DFT results

According to r2SCAN+rVV10, XeF2/(2×2)-O/Ru(0001) with a quarter monolayer of hcp-site O (coverage 0.99 per nm², reacted: split into Xe (on Ru) and 2 × F (on Ru), 2 Xe-F bonds opened) (remark: not checked against measurements) has a reactive adsorption energy E_ads vs. gas-phase adsorbate (more negative = stronger binding) of -5.49 eV.